Calculated properties

r2SCAN gives hexagonal La3CoGa3Sn2 (P-62m, #189) a La 5d projected DOS at the Fermi level (states/eV per La atom) of 0.53, a La 4f projected DOS at the Fermi level (states/eV per La atom) of 0.044, a Co 3d projected DOS at the Fermi level (states/eV per Co atom) of 0.57, a Ga 4s projected DOS at the Fermi level (states/eV per Ga atom) of 0.038, a Ga 4p projected DOS at the Fermi level (states/eV per Ga atom) of 0.19 and a Sn 5s projected DOS at the Fermi level (states/eV per Sn atom) of 0.011.